Within r2SCAN+rVV10, a neutral Pb atom on Si's site in Cl-covered Si(110) (1.25 nm² cell) (remark: includes the strain of a crowded layer) is found to have a mean length of the Pb atom's bonds to the host (in the top atomic layer) of 2.60 Å, a mean length of the Pb atom's bonds to the host (in the second atomic layer) of 2.59 Å, a mean length of the Pb atom's bonds to the host (in the third atomic layer) of 2.58 Å, a mean length of the Pb atom's bonds to the host (in the fourth atomic layer) of 2.58 Å and a mean length of the Pb atom's bonds to the host (in the sixth atomic layer) of 2.58 Å.
An O atom (bonded to 1 In and 3 Zn; 3.11 Å from the defect) at an O vacancy holding one H (charge +1; as H on metal; the missing O was bonded to 3 Zn; nearest metals Zn at 1.7 Å, Zn at 1.8 Å, Zn at 2.7 Å, Zn at 2.9 Å and Zn at 3.2 Å) in amorphous In-Zn oxide (In:Zn = 1:2) was studied in DFT (r2SCAN) (remark: not checked against measurements; a learned potential made the glass; without the cell's charged background, about 0.2 eV higher per unit of positive charge; with the core hole its sign may differ), where its initial-state O 1s binding-energy shift (relative to its element's mean in the defect-free film) equals 0.07 eV and its initial-state O 1s binding-energy shift (relative to the same atom without the defect) equals -0.12 eV.
Ru diffusion via vacancies in titanium (Ti) in P63/mmc (replacing titanium, with a titanium-site vacancy as its partner) was studied in PBEsol on r2SCAN geometries (remark: the same calculation in r2SCAN missed its lab check on differences between solutes; a lower path may be missing), where its activation energy of diffusion with equilibrium vacancies equals 2.65 eV and its activation energy of diffusion at a fixed vacancy concentration equals 0.44 eV.
Within ωB97X-D3(BJ), the activated complex through which WO2Cl2 and SiH2Cl2 exchange ligands in the gas phase to form WH(O)2Cl and SiHCl3 (singlet reaction channel) is found to have a magnitude of the imaginary frequency of 111 cm-1, a W-Si distance (additional bond between the two reactants) of 3.13 Å, a W-Si Mayer bond order (additional bond between the two reactants) of 0.15 and a total Hirshfeld charge on the first reactant's atoms of -0.03 e.
Within r2SCAN+rVV10, a gain peak (mostly the O-H stretch of OH bonded to Hf and Si) in the infrared difference spectrum (after less before, reacting groups only, field normal to the surface, 20 cm-1 line width) of the step O-H* + Hf(OEt)4 → O-Hf(OEt)3* + EtOH on hydroxylated α-cristobalite SiO2(101) (single silanols, 4.9 OH/nm²) (1.6 nm² per periodic cell) (remark: such values missed their lab check in r2SCAN+rVV10; the product may have lower forms) is found to have a harmonic wavenumber of 3679 cm-1.
Within r2SCAN+rVV10, the reaction NH2* → NH2(g) (desorption of a radical) at a surface C atom on otherwise H-passivated C(111) diamond surface (neighbouring C site occupied by H, cell area 0.88 nm²) (remark: not checked against measurements) is found to have a desorption energy of 3.59 eV.
The 91 O atoms in a-InGaZnO (In:Ga:Zn = 2:1:2) (defect-free, melt-quenched sample 5) was studied in DFT (r2SCAN) (remark: such values missed their lab check; a learned potential made the glass), where its mean size of the quadrupole coupling C_Q of ¹⁷O (over all) equals 3.42 MHz, its mean size of the quadrupole coupling C_Q of ¹⁷O (over the 38 bonded to 3 metals) equals 4.55 MHz and its mean size of the quadrupole coupling C_Q of ¹⁷O (over the 53 bonded to 4 metals) equals 2.61 MHz.
Within harmonic transition-state theory on r2SCAN+rVV10//rev-vdW-DF2, the reaction SiH* → H* + Si* on Si-terminated Mo3Si(110) precovered with 8.9 C per nm² (slab cell with a surface area of 1.35 nm²) (remark: the same calculation in rev-vdW-DF2 missed its lab check on clean surfaces' barriers; the surface itself rearranges; the layer rearranges into a higher form than its reference, and a lower one may exist; an adsorbed atom has sunk below the surface; an adsorbed state may be short-lived; the barrier may be far too high, as the path may not begin at the reactant's lowest pose; may include a further rebuilding of the surface) is found to have a log10 of the backward rate constant in s⁻¹ (300 °C, per site at unit coverages) of 2.9.
An O atom (bonded to 4 In; 3.93 Å from the defect) at an O vacancy holding one H (charge +1; as H on metal; the missing O was bonded to 3 In and 1 Zn; nearest metals Zn at 2.0 Å, In at 2.1 Å, In at 2.2 Å, In at 2.8 Å and In at 3.5 Å) in amorphous indium-zinc oxide (2:1 In:Zn) was studied in LAK on r2SCAN geometries (remark: such values missed their lab check; a learned potential made the glass), where its quadrupole coupling C_Q of ¹⁷O equals 0.52 MHz.
MnP-type NiSi with Ru substituted on Ni sites at the (011) twin boundary (Ni substitutional site, 3.1 Å off the boundary plane, 1 solute/0.66 nm²) was studied in DFT (r2SCAN) (remark: not checked against measurements), where its segregation energy from a substitutional site in bulk NiSi (negative if bound) equals 0.02 eV.
An F atom (bonded to Hf; one of 2 alike) of intact adsorbed HfF4 on amorphous Si2N2O with 1.7 NH2, 3.4 OH and 3.4 NH per nm² (coverage 0.85 per nm²) was studied in HSE06 ΔSCF on r2SCAN+rVV10 geometries (remark: its lab check passed, but had no case like this; one small patch, and a learned potential made the glass; the surface is metastable, as it has a lower form), where its core-level F 1s binding energy (from the vacuum level of the adsorbate-free surface, calibrated to one measured line) equals 689.45 eV.
the substitution of C2H2N3⁻ for H2O in aqueous [Rh(H2O)6]³⁺ to form [Rh(C2H3N3)(OH)(H2O)4]²⁺ (ligand, in any protonation state: 1,2,4-triazole) was studied in PBE0-D3(BJ)/SMD//B3LYP-D4 with no outer waters (remark: the same calculation in ωB97M-V/SMD missed its lab check; the method's mean absolute error on like measurements is 10.0 log units), where its log10 of the binding constant at 25 °C equals 30.0.
Cd substituting for W (Cd_W) in tungstia (WO3) in P21/c was studied in DD-RSH-CAM (remark: a further charge may be stable), where its lowest stable charge equals -4 e.
Within r2SCAN+rVV10, the reaction Si-O + NH3 → Si-NH2 + H-O of one molecule with one Si-O bond in HfSiO4 in the amorphous state (single representative site, bond length 1.59 Å, bond angle 157° at the leaving O, nearest neighbors 4 O for the attacked Si and 1 Si and 1 Hf for the leaving O) (remark: this method missed its lab check on reaction energies; a learned potential made the glass; other bonds change too; the search is unsure in glasses with a metal; the attacked bond doesn't fully break) is found to have a reaction energy (from the free gas and the empty glass, negative if favourable) of 0.40 eV.
Within rev-vdW-DF2, the band of the symmetric C-H stretch of CH3 bonded to Al (one mode per cell) at the reacting site before the step Cl* + AlMe2* → AlMe2Cl (earlier: AlMe2Cl monomer dissociates at its bond to Cl) on clean Ir(111) surface (1.0 nm² per periodic cell) is found to have a mean length of the stretching bonds of 1.103 Å.
A pair made of vanadium substituting for Si and a H interstitial defect in 4H-carborundum (4H polytype, charge -2, spin 1, on the quasi-cubic site of Si, about Cs symmetry, nucleus: V with 1 H at 1.70 Å and 4 C at 2.05 to 2.10 Å, part of the defect and with the most spin) was studied in r2SCAN on HSE06 geometries, where its net spin on the atom (in its Voronoi cell) equals 1.758 electrons.
A pair made of Sc substituting for Al and a N vacancy (Sc_Al–V_N) in aluminium nitride (AlN) (charge -1, spin 1, about Cs symmetry, nucleus: Al with 4 N at 1.86 to 1.93 Å, 3.05 Å from the atom with the most spin) was studied in PBEsol on HSE06 geometries, where its quadrupole coupling eQVzz/h of ²⁷Al equals 3.36 MHz and its net spin on the atom (in its Voronoi cell) equals 0.047 electrons.
Within r2SCAN+rVV10 on rev-vdW-DF2 geometries, an ordered monolayer of the phosphonic acid C8H19O3P (R-PO(OH)2 → RPO3H* + H*, R = octyl, H* on a surface anion) on bare hexagonal La2O3(0001) (2-molecule cell, 2.99 molecules/nm²) (remark: this kind of calculation missed its lab check; such changes were mostly too negative; protons moved, so the layer isn't quite the equation's product; includes a rearrangement of the surface) is found to have a change in work function on coating (the step in the vacuum level, with no band bending) of -0.35 eV.
The recoil ejection of Zn from the surface of unpassivated a-InGaZnO4 (Zn recoil perpendicular to and away from the surface, site 1.55 Å below the outermost atom, 3 Zn–O surface bonds, cell area 1.16 nm², 0 K) was studied in HSE06 on r2SCAN geometries (remark: not checked against measurements; a learned potential made the glass), where its frozen-atom removal energy (to take neutral Zn far away with every atom frozen) equals 6.95 eV.
Within RPBE//r2SCAN+rVV10, the reaction NH* → N* + H* (decomposition of an adsorbed fragment; the group's H moves to a surface Ge atom that is bonded to its site) bridging neighbouring atoms of two dimers in one row (Ge and Ge) on otherwise unpassivated Ge(001)-(2×1) (in-plane supercell area 2.56 nm²) (remark: not checked against measurements; the surface rearranged as it relaxed) is found to have a reaction energy of 1.03 eV.
tantalum(IV) carbide (TaC) in Fm-3m (under (001)[110] shear, all other stress components relaxed) was studied in DFT-PBEsol (remark: the same calculation in r2SCAN missed its lab check; in r2SCAN an instability sets in before the peak), where its ideal shear strength (first peak of the true stress) equals 36.6 GPa.
amorphous-phase Ti60B15N25 (rapidly cooled from the liquid state) was studied in DFT-PBEsol (remark: some light atoms bonded to each other; a learned potential made the glass), where its shortest distance from B to the nearest B equals 1.65 Å, its shortest distance from B to the nearest N equals 1.45 Å, its shortest distance from B to the nearest Ti equals 2.09 Å, its shortest distance from N to the nearest N equals 2.45 Å, its shortest distance from N to the nearest Ti equals 1.90 Å and its shortest distance from Ti to the nearest Ti equals 2.34 Å.
An O atom (bonded to 1 Ga and 3 Zn; 3.21 Å from the defect) at an O vacancy (charge +2; the missing O was bonded to 1 Ga and 2 Zn; nearest metals Zn at 2.0 Å, Zn at 2.7 Å, Ga at 2.7 Å, Zn at 2.8 Å and Zn at 3.0 Å) in amorphous gallium-zinc oxide (1:5 Ga:Zn) was studied in DFT (r2SCAN) (remark: not checked against measurements; a learned potential made the glass; includes a lasting rearrangement of the glass; without the cell's charged background, about 0.2 eV higher per unit of positive charge; with the core hole its sign may differ), where its initial-state O 1s binding-energy shift (relative to its element's mean in the defect-free film) equals 0.06 eV and its initial-state O 1s binding-energy shift (relative to the same atom without the defect) equals 0.12 eV.
SiF3N(CH3)2 adsorbate on Mo5Si3(110), Si-terminated was studied in r2SCAN+rVV10//rev-vdW-DF2 (remark: the same calculation in rev-vdW-DF2 missed its lab check on binding energies), where its harmonic free energy of adsorption at 10 Pa (200 °C) equals 0.72 eV, its harmonic free energy of adsorption at 10 Pa (300 °C) equals 0.97 eV and its harmonic free energy of adsorption at 10 Pa (400 °C) equals 1.21 eV.